Sr2P2S6 (#14), element: P / GIPAW in r²SCAN-L, on the structure from r²SCANh / mean shift of ³¹P: 120 ppm / largest span of ³¹P's shielding: 33 ppm